DFT results

We ran PBEsol on a (10-10)-oriented Rb₂LiTiCl₆ surface [P-3m1] (6.0 Å film) and found that its largest spin moment on one atom is 0.818 μB.
We ran GAM on a Bi dopant on a Sr site (Bi_Sr) (8-fold site) in Sr₂GeO₄ [P2₁/c] (1 in 8) (remark: doubtful: differences from other cells or methods may come from unequal k-meshes, smearings or other settings) and found that its largest spin moment on one atom is 0.408 μB.
We ran PBEsol on half-Heusler GdPdBi and found that its largest spin moment on one atom is 6.983 μB.
When a (100)-oriented CuNiO₂ surface [C2/m] (12.1 Å film) is calculated with HSE06 (remark: doubtful), the largest spin moment on one atom is 1.661 μB.